Computed values

At the vdW-DF-cx level, the (010) surface plane of monoclinic NaAuSe2 (P21/c, monoclinic) (12.5 Å film) (remark: doubtful: it includes the strain energy of another functional's geometry) shows a surface formation energy of 0.83 J m⁻².
At the DFT-r2SCAN level, the (010) surface of BaLaCuS3 (P21/m) (6.1 Å film) shows a surface formation energy of 0.81 J m⁻².
According to DFT-HSE06, the (11-20) surface of NaScS2 (R-3m) (5.6 Å film) has a surface formation energy of 0.92 J m⁻².
At the PET-MAD-S 1.6 (machine-learned potential) level, the (001) surface plane of monoclinic Mg2GaAl2 (P2/m, monoclinic) (13.8 Å film) (remark: doubtful) shows a surface formation energy of 0.96 J m⁻².
At the SevenNet-0 (machine-learned potential) level, the (001) surface of BaCrS2 (P4/nmm) (9.0 Å film) shows a surface formation energy of 0.22 J m⁻².
At the HISS level, the (100) surface plane of monoclinic Sr2Ir2Sn (C2/c, monoclinic) (9.9 Å film) (remark: doubtful: it includes the strain energy of another functional's geometry) shows a surface formation energy of 1.36 J m⁻².
At the DFT (LDA) level, the (001) surface plane of monoclinic Mg4CuGa (C2/c, monoclinic) (4.8 Å film) (remark: doubtful: it includes the strain energy of another functional's geometry) shows a surface formation energy of 1.11 J m⁻².
According to PET-MAD-S 1.6 (machine-learned potential), the (110) surface plane of tetragonal LaZnSi (I41md, tetragonal) (6.0 Å film) has a surface formation energy of 1.15 J m⁻².
At the DFT-HSE06 level, the (101) surface plane of tetragonal Nb5W4Al (P4/mmm, tetragonal) (6.4 Å film) (remark: doubtful: it includes the strain energy of another functional's geometry) shows a surface formation energy of 3.30 J m⁻².
According to r²SCAN+rVV10, the (100) surface plane of tetragonal CaCoNiGe2 (I-4m2, tetragonal) (4.0 Å film) (remark: doubtful: it includes the strain energy of another functional's geometry) has a surface formation energy of 1.51 J m⁻².
According to DFT-r2SCAN, the (001) surface plane of cubic AgAl (Fd-3m, cubic) (10.0 Å film) has a surface formation energy of 1.10 J m⁻².
At the rev-vdW-DF2 level, the (100) surface plane of tetragonal IrRh3 (I4/mmm, tetragonal) (3.8 Å film) (remark: doubtful: it includes the strain energy of another functional's geometry) shows a surface formation energy of 2.91 J m⁻².
At the DFT-PBEsol level, the (100) surface of YTe2 (P4/nmm) (15.3 Å film) shows a surface formation energy of 0.50 J m⁻².
At the DFT-PBEsol level, the (100) surface of LiFeO3 (Pnna) (7.1 Å film) (remark: not the ground state) shows a surface formation energy of 1.02 J m⁻².
At the DFT-HSE06 level, the (110) surface plane of monoclinic Ba3Ga2Si4 (C2/m, monoclinic) (7.9 Å film) (remark: doubtful: it includes the strain energy of another functional's geometry) shows a surface formation energy of 0.64 J m⁻².
At the r²SCAN+D3(BJ)-ATM level, the (11-20) surface plane of trigonal Y2CuAl3 (P3m1, trigonal) (4.4 Å film) shows a surface formation energy of 1.52 J m⁻².